an adlayer of acac on Al-terminated θ-CuAl2(001), 1.46 nm² cell, acac: acetylacetonate by r2SCAN+rVV10//rev-vdW-DF2 (remark: not checked against measurements; the surface itself rearranges; may be too high, as it was run without spin) => average formation energy per adsorbate at a coverage of 1.4 nm⁻², relative to gas-phase CH4, H2O and H2 2.99 eV, average formation energy per adsorbate at a coverage of 2.7 nm⁻², relative to gas-phase CH4, H2O and H2 3.00 eV, average formation energy per adsorbate at a coverage of 3.4 nm⁻², relative to gas-phase CH4, H2O and H2 3.46 eV
CH3CH(CH2)CH3 adsorbed on Al-terminated γ-TiAl(110), slab area 1.37 × 10⁻¹⁴ cm² per cell by r2SCAN+rVV10//rev-vdW-DF2 (remark: not checked against measurements; the slab's lower magnetic state isn't used) => adsorbate formation energy averaged over the layer, 0.7 nm⁻², with chemical potentials set by CH4(g) and H2(g) 2.74 eV
adlayer of atomic Si on Ru/Si-terminated CsCl-type RuSi(110), slab area 0.97 × 10⁻¹⁴ cm² per cell by RPBE//rev-vdW-DF2 (remark: not checked against measurements; lies above a mixture of thinner and denser layers in rev-vdW-DF2) => adsorbate formation energy averaged over the layer, 4.1 nm⁻², with chemical potentials set by SiH4(g) and H2(g) -0.02 eV, adsorbate formation energy averaged over the layer, 6.2 nm⁻², with chemical potentials set by SiH4(g) and H2(g) -0.02 eV, adsorbate formation energy averaged over the layer, 8.2 nm⁻², with chemical potentials set by SiH4(g) and H2(g) -0.06 eV
an adlayer of atomic P on Si-terminated Mo5Si3(110), 1.01 nm² cell by optB88-vdW//rev-vdW-DF2 (remark: not checked against measurements) => adsorbate formation energy averaged over the layer, 1.0 nm⁻², with chemical potentials set by PH3(g) and H2(g) -1.30 eV, adsorbate formation energy averaged over the layer, 4.0 nm⁻², with chemical potentials set by PH3(g) and H2(g) -1.22 eV, adsorbate formation energy averaged over the layer, 6.0 nm⁻², with chemical potentials set by PH3(g) and H2(g) -1.06 eV, adsorbate formation energy averaged over the layer, 8.0 nm⁻², with chemical potentials set by PH3(g) and H2(g) -0.80 eV, adsorbate formation energy averaged over the layer, 11.9 nm⁻², with chemical potentials set by PH3(g) and H2(g) -0.54 eV, adsorbate formation energy averaged over the layer, 13.9 nm⁻², with chemical potentials set by PH3(g) and H2(g) -0.46 eV
an adlayer of atomic O on Si-terminated NiSi2(111), 1.15 nm² cell by rev-vdW-DF2 (remark: not checked against measurements) => mean formation energy per adsorbate at 0.9 per nm², against O2(g) -2.49 eV
H-adsorbed RhSi(011) (MnP-type, Si-terminated, axes b < a < c), slab area 1.58 × 10⁻¹⁴ cm² per cell by optB88-vdW//rev-vdW-DF2 (remark: not checked against measurements; at best metastable in rev-vdW-DF2) => mean formation energy per adsorbate at 20.2 per nm², against H2(g) -0.05 eV
Cl adlayer on the Al-terminated RuAl(100) surface, slab area 1.07 × 10⁻¹⁴ cm² per cell by optB88-vdW//rev-vdW-DF2 (remark: not checked against measurements) => mean formation energy per adsorbate at 11.2 per nm², against Cl2(g) -2.03 eV
layer of CH3O adsorbed on the silicon/titanium-terminated (131) face of TiSi2 in the C54 structure (indexed with a < b < c), slab area 1.11 × 10⁻¹⁴ cm² per cell by optB88-vdW//rev-vdW-DF2 (remark: not checked against measurements; at best metastable in rev-vdW-DF2) => average formation energy per adsorbate at a coverage of 11.8 nm⁻², relative to gas-phase CH4, H2O and H2 0.42 eV
CH3C-covered Mo(321), slab area 1.11 × 10⁻¹⁴ cm² per cell by RPBE//rev-vdW-DF2 (remark: at best metastable in rev-vdW-DF2) => adsorbate formation energy averaged over the layer, 12.6 nm⁻², with chemical potentials set by CH4(g) and H2(g) 2.90 eV
(111) facet of Al3Sc, Al/Sc-terminated, with adsorbed CHC, slab area 1.16 × 10⁻¹⁴ cm² per cell by rev-vdW-DF2 (remark: not checked against measurements; the surface itself rearranges; at best metastable in rev-vdW-DF2; lies above a mixture of thinner and denser layers in rev-vdW-DF2; may be far too high, as forms that rebuild the surface were set aside) => adsorbate formation energy averaged over the layer, 7.7 nm⁻², with chemical potentials set by CH4(g) and H2(g) 3.39 eV
(100) facet of HfN, Hf/N-terminated, with adsorbed CH3O, slab area 1.03 × 10⁻¹⁴ cm² per cell by rev-vdW-DF2 (remark: not checked against measurements; the surface itself rearranges; the program warned about an electronic state) => average formation energy per adsorbate at a coverage of 11.7 nm⁻², relative to gas-phase CH4, H2O and H2 -0.20 eV
adlayer of atomic Mo on Mo/N-terminated β-Mo2N(001), slab area 1.08 × 10⁻¹⁴ cm² per cell by optB88-vdW//rev-vdW-DF2 (remark: not checked against measurements) => E_f per adsorbate at 0.9 nm⁻² (average, referenced to bulk Mo) 1.96 eV
Rh(211) with an adlayer of P atoms, slab area 1.07 × 10⁻¹⁴ cm² per cell by RPBE//rev-vdW-DF2 => adsorbate formation energy averaged over the layer, 0.9 nm⁻², with chemical potentials set by PH3(g) and H2(g) -2.42 eV, adsorbate formation energy averaged over the layer, 3.7 nm⁻², with chemical potentials set by PH3(g) and H2(g) -2.28 eV, adsorbate formation energy averaged over the layer, 5.6 nm⁻², with chemical potentials set by PH3(g) and H2(g) -2.10 eV, adsorbate formation energy averaged over the layer, 7.5 nm⁻², with chemical potentials set by PH3(g) and H2(g) -1.85 eV, adsorbate formation energy averaged over the layer, 9.4 nm⁻², with chemical potentials set by PH3(g) and H2(g) -1.57 eV, adsorbate formation energy averaged over the layer, 11.2 nm⁻², with chemical potentials set by PH3(g) and H2(g) -1.32 eV
layer of C adatoms on the (110) surface of RhAl with mixed Al-Rh termination, slab area 1.01 × 10⁻¹⁴ cm² per cell by rev-vdW-DF2 (remark: not checked against measurements; the surface itself rearranges; may be far too high, as forms that rebuild the surface were set aside) => adsorbate formation energy averaged over the layer, 9.9 nm⁻², with chemical potentials set by CH4(g) and H2(g) 3.36 eV
N(CH3)2 adlayer on the Si-terminated TiSi(210) surface (b < c < a), slab area 0.97 × 10⁻¹⁴ cm² per cell by RPBE//rev-vdW-DF2 (remark: not checked against measurements) => average formation energy per adsorbate at a coverage of 1.0 nm⁻², relative to gas-phase CH4, NH3 and H2 2.21 eV, average formation energy per adsorbate at a coverage of 2.1 nm⁻², relative to gas-phase CH4, NH3 and H2 2.26 eV, average formation energy per adsorbate at a coverage of 3.1 nm⁻², relative to gas-phase CH4, NH3 and H2 2.26 eV, average formation energy per adsorbate at a coverage of 4.1 nm⁻², relative to gas-phase CH4, NH3 and H2 2.35 eV, average formation energy per adsorbate at a coverage of 5.1 nm⁻², relative to gas-phase CH4, NH3 and H2 2.67 eV, average formation energy per adsorbate at a coverage of 6.2 nm⁻², relative to gas-phase CH4, NH3 and H2 3.25 eV
layer of Cl adatoms on the (111) surface of NiSi with mixed Ni-Si termination, slab area 1.16 × 10⁻¹⁴ cm² per cell by rev-vdW-DF2 (remark: not checked against measurements; the surface itself rearranges; may be far too high, as forms that rebuild the surface were set aside) => mean formation energy per adsorbate at 12.1 per nm², against Cl2(g) -1.38 eV
CN/MoSi2(110) adlayer (tetragonal, Mo/Si-terminated substrate), slab area 1.25 × 10⁻¹⁴ cm² per cell by rev-vdW-DF2 (remark: not checked against measurements; at best metastable in rev-vdW-DF2; a forced packing, past saturation) => average formation energy per adsorbate at a coverage of 16.8 nm⁻², relative to gas-phase CH4, NH3 and H2 4.32 eV
HCOO-covered Ru(0001), slab area 1.02 × 10⁻¹⁴ cm² per cell by r2SCAN+rVV10//rev-vdW-DF2 => average formation energy per adsorbate at a coverage of 1.0 nm⁻², relative to gas-phase H2O, CH4 and H2 0.73 eV, average formation energy per adsorbate at a coverage of 4.9 nm⁻², relative to gas-phase H2O, CH4 and H2 0.57 eV, average formation energy per adsorbate at a coverage of 5.9 nm⁻², relative to gas-phase H2O, CH4 and H2 0.55 eV, average formation energy per adsorbate at a coverage of 6.9 nm⁻², relative to gas-phase H2O, CH4 and H2 0.54 eV, average formation energy per adsorbate at a coverage of 7.9 nm⁻², relative to gas-phase H2O, CH4 and H2 0.53 eV, average formation energy per adsorbate at a coverage of 8.8 nm⁻², relative to gas-phase H2O, CH4 and H2 0.94 eV
layer of surface-bound H atoms on (021)-oriented ZrSi2 with silicon termination (unit cell with c < a < b), slab area 0.92 × 10⁻¹⁴ cm² per cell by rev-vdW-DF2 (remark: not checked against measurements) => mean formation energy per adsorbate at 1.1 per nm², against H2(g) -0.56 eV, mean formation energy per adsorbate at 4.4 per nm², against H2(g) -0.41 eV, mean formation energy per adsorbate at 6.6 per nm², against H2(g) -0.30 eV, mean formation energy per adsorbate at 8.7 per nm², against H2(g) -0.24 eV, mean formation energy per adsorbate at 13.1 per nm², against H2(g) -0.19 eV, mean formation energy per adsorbate at 17.5 per nm², against H2(g) -0.13 eV
C5H4Et adsorbed on Co(0001), slab area 1.33 × 10⁻¹⁴ cm² per cell by rev-vdW-DF2 (remark: not checked against measurements) => adsorbate formation energy averaged over the layer, 0.8 nm⁻², with chemical potentials set by CH4(g) and H2(g) 5.31 eV, adsorbate formation energy averaged over the layer, 1.5 nm⁻², with chemical potentials set by CH4(g) and H2(g) 5.39 eV, adsorbate formation energy averaged over the layer, 2.3 nm⁻², with chemical potentials set by CH4(g) and H2(g) 5.39 eV, adsorbate formation energy averaged over the layer, 3.0 nm⁻², with chemical potentials set by CH4(g) and H2(g) 5.59 eV, adsorbate formation energy averaged over the layer, 3.8 nm⁻², with chemical potentials set by CH4(g) and H2(g) 6.17 eV
CH-covered Ir(211), slab area 1.09 × 10⁻¹⁴ cm² per cell by rev-vdW-DF2 => adsorbate formation energy averaged over the layer, 12.8 nm⁻², with chemical potentials set by CH4(g) and H2(g) 1.02 eV, adsorbate formation energy averaged over the layer, 14.6 nm⁻², with chemical potentials set by CH4(g) and H2(g) 1.23 eV, adsorbate formation energy averaged over the layer, 16.4 nm⁻², with chemical potentials set by CH4(g) and H2(g) 1.39 eV
an adlayer of (CH3)3CN on Si-terminated NbSi2(10-12), 2.05 nm² cell by RPBE//rev-vdW-DF2 (remark: not checked against measurements) => average formation energy per adsorbate at a coverage of 0.5 nm⁻², relative to gas-phase CH4, NH3 and H2 3.45 eV, average formation energy per adsorbate at a coverage of 1.0 nm⁻², relative to gas-phase CH4, NH3 and H2 3.44 eV, average formation energy per adsorbate at a coverage of 1.5 nm⁻², relative to gas-phase CH4, NH3 and H2 3.47 eV, average formation energy per adsorbate at a coverage of 2.0 nm⁻², relative to gas-phase CH4, NH3 and H2 3.49 eV, average formation energy per adsorbate at a coverage of 2.4 nm⁻², relative to gas-phase CH4, NH3 and H2 3.63 eV, average formation energy per adsorbate at a coverage of 2.9 nm⁻², relative to gas-phase CH4, NH3 and H2 3.74 eV
an adlayer of CHC on W(110), 1.14 nm² cell by RPBE//rev-vdW-DF2 => adsorbate formation energy averaged over the layer, 0.9 nm⁻², with chemical potentials set by CH4(g) and H2(g) 1.34 eV, adsorbate formation energy averaged over the layer, 1.8 nm⁻², with chemical potentials set by CH4(g) and H2(g) 1.33 eV, adsorbate formation energy averaged over the layer, 2.6 nm⁻², with chemical potentials set by CH4(g) and H2(g) 1.31 eV, adsorbate formation energy averaged over the layer, 3.5 nm⁻², with chemical potentials set by CH4(g) and H2(g) 1.32 eV, adsorbate formation energy averaged over the layer, 4.4 nm⁻², with chemical potentials set by CH4(g) and H2(g) 1.50 eV, adsorbate formation energy averaged over the layer, 5.3 nm⁻², with chemical potentials set by CH4(g) and H2(g) 1.63 eV
(110) facet of IrAl, Al/Ir-terminated, with adsorbed CN, slab area 1.02 × 10⁻¹⁴ cm² per cell by RPBE//rev-vdW-DF2 (remark: not checked against measurements; at best metastable in rev-vdW-DF2; a forced packing, past saturation) => average formation energy per adsorbate at a coverage of 12.7 nm⁻², relative to gas-phase CH4, NH3 and H2 3.86 eV